Calculated properties

monoclinic ScIn2Al2GaN6 (space group Cm) / rev-vdW-DF2 (remark: doubtful: it includes the strain energy of another functional's geometry) / ScIn2Ga3N6–ScIn2Al3N6 mixing energy (Cm endmembers as reference): -5.106 meV per atom